scalar-relativistic r2SCAN predicts that an isolated pair of neutral Na and Hg atoms (lowest electronic state found, relative to the separate atoms) (remark: not checked against measurements) has an interaction energy ΔE_int at 2 Å of 2.529 eV, an interaction energy ΔE_int at 2.2 Å of 1.176 eV, an interaction energy ΔE_int at 2.4 Å of 0.477 eV, an interaction energy ΔE_int at 2.6 Å of 0.123 eV, an interaction energy ΔE_int at 2.8 Å of -0.048 eV and an interaction energy ΔE_int at 3 Å of -0.122 eV.